First-principles data

crystal, space group, case, theory, result
YScAgZn, F-43m, -, LDA, N(E) within ~0.2 eV of E_F 1.026 states/eV per atom; average band velocity magnitude at E_F 3.006 10⁵ m/s
Sc3Sb2Te, -, "(010)-oriented film, around 12 Å thick, {110} surface in the parent cubic setting, substitutional Bi on the outermost Sb sites", GGA-PBEsol, N(E) within ~0.2 eV of E_F 0.686 states/eV per atom
tetragonal Pt4AuCu, "P4/mmm, no. 123", -, GGA-PBEsol, N(E) within ~0.2 eV of E_F 1.248 states/eV per atom; Voigt–Reuss–Hill shear modulus 58.12 GPa; E_VRH 161.6 GPa; stiffness matrix element C11 372.7 GPa; stiffness matrix element C12 165.1 GPa; stiffness matrix element C13 214.0 GPa
rhombohedral Mg8LaSb6, "R-3, no. 148", "(10-11) surface plane, t_film = 13.3 Å", SCAN+rVV10, N(E) within ~0.2 eV of E_F 0.341 states/eV per atom